* B-V2O5: GLLB-SC me* 1.60 m_e